Computed values

PBE run on InB3N4 (space group P-43m), -0.75% biaxial strain parallel to (001) finished: atomic volume = 8 Å³ per atom
RPBE run on B2 AgCd finished: near-Fermi-level density of states (DOS, window half-width ≈ 0.2 eV) = 0.273 states/eV per atom, Fermi-surface average of vF = 14.26 10⁵ m/s, direction-averaged Drude plasma frequency = 8.820 eV, mean ρ0 × λ over crystal directions = 9.467 10⁻¹⁶ Ω m²